Computed values

ClKLi₂Se [I4mm] by DFT-HSE06 → density 2.353 g/cm³, mean nearest-neighbor separation 2.664 Å, lattice parameter a 4.185 Å, lattice parameter c 13.49 Å, K-site bond length averaged over the 20 nearest neighbours 3.868 Å
Cu2GeSTeSe [P21] by DFT-r2SCAN → density 5.504 g/cm³, mean nearest-neighbor separation 2.341 Å, lattice parameter a 6.810 Å, b-axis lattice constant 6.507 Å, lattice parameter c 6.835 Å, conventional-cell β 119.2 °
C₂MgSiZr₄ [P-6m2] by DFT-PBEsol → density 5.323 g/cm³, mean nearest-neighbor separation 2.472 Å, lattice parameter a 3.292 Å, lattice parameter c 14.66 Å, Mg-site bond length averaged over the 12 nearest neighbours 3.300 Å
Be₃Hg₂S₆Zn [P3m1] by DFT-HSE06 → density 5.071 g/cm³, mean nearest-neighbor separation 2.216 Å, lattice parameter a 3.700 Å, lattice parameter c 18.95 Å, Be-site bond length averaged over the 4 nearest neighbours 2.193 Å
LiYAuGa [F-43m] by DFT-r2SCAN → density 7.680 g/cm³, mean nearest-neighbor separation 2.942 Å, lattice parameter a 6.794 Å, Li-site bond length averaged over the 8 nearest neighbours 2.942 Å
Al₂Cd₂Te₆Zn [P1] by DFT-r2SCAN → density 5.060 g/cm³, mean nearest-neighbor separation 2.650 Å, lattice parameter a 7.663 Å, b-axis lattice constant 7.670 Å, lattice parameter c 8.387 Å, mean distance between the Te site and its first-shell neighbors 2.724 Å
CGe₃Si [Imm2] by DFT-r2SCAN → density 4.876 g/cm³, mean nearest-neighbor separation 2.202 Å, lattice parameter a 3.656 Å, b-axis lattice constant 3.659 Å, lattice parameter c 26.27 Å, C-site bond length averaged over the 4 nearest neighbours 2.122 Å
HfMgSc₂ [P4/mmm] by DFT-r2SCAN → density 5.189 g/cm³, mean nearest-neighbor separation 3.174 Å, lattice parameter a 3.247 Å, lattice parameter c 8.887 Å, Hf-site bond length averaged over the 12 nearest neighbours 3.185 Å
ordered Ga₀.₆₂₅Al₀.₃₇₅P [P3m1] by DFT-r2SCAN → density 3.449 g/cm³, mean nearest-neighbor separation 2.363 Å, lattice parameter a 3.852 Å, lattice parameter c 25.38 Å, P-site bond length averaged over the 4 nearest neighbours 2.366 Å
BiF₆HgLi [P3] by DFT-PBEsol → density 8.007 g/cm³, mean nearest-neighbor separation 2.178 Å, lattice parameter a 5.807 Å, lattice parameter c 3.767 Å, Li-site bond length averaged over the 6 nearest neighbours 2.146 Å
S₂TaTe₂W [P3m1] by r2SCAN+rVV10 → density 8.396 g/cm³, mean nearest-neighbor separation 2.549 Å, lattice parameter a 3.425 Å, lattice parameter c 13.32 Å, Ta-site bond length averaged over the 3 nearest neighbours 2.449 Å
GePtZr [F-43m], -4.5% isotropic strain within the (001) plane by DFT-r2SCAN → density 10.54 g/cm³, mean nearest-neighbor separation 2.644 Å, min. Pt–1NN distance 2.644 Å, longest Pt bond length in the first coordination shell 2.644 Å, ε_⊥ (normal to the (001) plane) 5.564 %
Cr₄In [P-1] by DFT-r2SCAN → density 8.223 g/cm³, mean nearest-neighbor separation 2.499 Å, average distance from In to its 14 nearest neighbors 2.782 Å
PbTi₅ [P2/m] by DFT-r2SCAN → density 6.786 g/cm³, mean nearest-neighbor separation 2.852 Å, average distance from Pb to its 12 nearest neighbors 3.007 Å
AlHfIr [F-43m] by DFT-r2SCAN → density 11.39 g/cm³, mean nearest-neighbor separation 2.661 Å, lattice parameter a 6.145 Å, Al-site bond length averaged over the 4 nearest neighbours 2.661 Å
Al₂Y [I4/mmm] by DFT-PBEsol → density 3.853 g/cm³, mean nearest-neighbor separation 2.877 Å, lattice parameter a 3.319 Å, lattice parameter c 11.18 Å, Al-site bond length averaged over the 12 nearest neighbours 3.068 Å; vs measured: Al2Y (Fd-3m): density = 3.933 g/cm³ (X-ray density)
InAlBP3 [P3m1] by DFT-r2SCAN → density 3.539 g/cm³, mean nearest-neighbor separation 2.214 Å, lattice parameter a 3.750 Å, lattice parameter c 9.462 Å, mean distance between the P site and its first-shell neighbors 2.325 Å
Ti3WCN [Imm2] by DFT-r2SCAN → density 7.657 g/cm³, mean nearest-neighbor separation 2.043 Å, lattice parameter a 4.132 Å, b-axis lattice constant 4.266 Å, lattice parameter c 8.696 Å, W-site bond length averaged over the 3 nearest neighbours 2.061 Å
KNa₂RbSe₂ [P4mm] by DFT-r2SCAN → density 3.028 g/cm³, mean nearest-neighbor separation 3.080 Å, lattice parameter a 4.811 Å, lattice parameter c 7.784 Å, Na-site bond length averaged over the 4 nearest neighbours 2.923 Å
AgAlMo₃Ti₃ [R3] by DFT-r2SCAN → density 7.390 g/cm³, mean nearest-neighbor separation 2.549 Å, lattice parameter a 7.111 Å, lattice parameter c 8.718 Å, Ag-site bond length averaged over the 12 nearest neighbours 2.823 Å
TeZn [R3m] by DFT-r2SCAN → density 5.605 g/cm³, mean nearest-neighbor separation 2.646 Å, lattice parameter a 4.317 Å, lattice parameter c 31.88 Å, Te-site bond length averaged over the 4 nearest neighbours 2.648 Å; vs measured: TeZn (F-43m): density = 5.72 g/cm³
ordered BaZn₀.₅Cd₀.₅ [P4/mmm] by DFT-r2SCAN → density 5.194 g/cm³, mean nearest-neighbor separation 3.608 Å, lattice parameter a 5.892 Å, lattice parameter c 4.167 Å, Cd-site bond length averaged over the 8 nearest neighbours 3.608 Å
Cs2I5Cl [R-3m] by DFT-r2SCAN → density 4.161 g/cm³, mean nearest-neighbor separation 3.056 Å, lattice parameter a 6.945 Å, lattice parameter c 26.82 Å, mean nearest-neighbour (NN) separation for chlorine 2.660 Å, mean nearest-neighbour (NN) separation for iodine 2.821 Å
CdHg₆Se₇ [R3m] by DFT-r2SCAN → density 7.527 g/cm³, mean nearest-neighbor separation 2.673 Å, lattice parameter a 4.369 Å, lattice parameter c 74.82 Å, Se-site bond length averaged over the 4 nearest neighbours 2.674 Å